Calculated properties

Calculations on the reaction WCl4* → WCl3* + Cl* (further dissociation; following WCl5 → WCl4* + Cl*; the grafted W is bonded to four W of the surface) on clean (110) surface of W (1.13 nm² simulation cell) with RPBE//r²SCAN+rVV10 (remark: not checked against measurements) yield an activation barrier of 0.01 eV.
With ωB97M-V//r²SCAN+rVV10, we obtain for the reaction C4H10O3P* + H2 → BuPO3H2 + H* at a full inhibitor layer of butylphosphonic acid (bound by BuPO3H2 + OH* → PC4H10O3* + H2O; 5.4 per nm²) on non-crystalline Al2O3 with 7.2 surface OH groups per square nanometer (1.11 nm² periodic slab model) (remark: r2SCAN+rVV10 missed its lab check on layers' densities and losses; a higher saddle may lie on the way; one patch of a glass that a learned potential made; the reference surface relaxed to a lower form; the slab has a lower form) an activation barrier (from the adsorbed state) of 2.04 eV and a transition-state energy (relative to the separated reactants) of 1.96 eV.
With RPBE//r²SCAN+rVV10, we obtain for the reaction O-H* + butanal → O-(butanal·H)* on TiN(111) with θ(O) = 1 at the next N sites and θ(H) = 1/3 on top of the O (0.93 nm² periodic slab model) (remark: r2SCAN+rVV10 missed its lab check on barriers) an activation barrier (from the adsorbed state) of 0.62 eV and a transition-state energy (relative to the separated reactants) of 0.72 eV.
With RPBE//r²SCAN+rVV10, we obtain for the reaction O-GaMe2* + H2O → O-GaMe(OH)* + CH4 (co-reactant's ligand exchange; following O-H* + GaMe3 → O-GaMe2* + CH4; the grafted Ga is bonded to two O of the surface) on non-crystalline InGaZnO4 with 6.9 surface OH per nm² (1.16 nm² simulation cell) (remark: r2SCAN+rVV10 missed its lab check on barriers; a lower path may exist; one patch of a glass that a learned potential made; other bonds change too; the barrier may be largely the molecule's release from another site) an activation barrier (from the adsorbed state) of 1.32 eV, a transition-state energy (relative to the separated reactants) of 1.12 eV and a reverse barrier (from the adsorbed products) of 1.54 eV.